DFT results

[DFT-PBEsol] Cd4HgZnS6 (P3m1), neutral sulfur vacancy (V_S) (site 2 of 6), relative to the pure elements, supercell of 36 atoms: defect formation energy = 3.06 eV
[DFT-PBEsol] BaPdIn (010) (C2/m), 4.7 Å thin film: work function Φ = 3.17 eV